DFT results

AgPbS4SnY [No. 10] by r2SCAN (remark: doubtful: the cell and its end members may not have kept one structure) => alloy formation enthalpy from the P2/m parent compounds YAgSn2S4 and YAgPb2S4 -8.558 meV per atom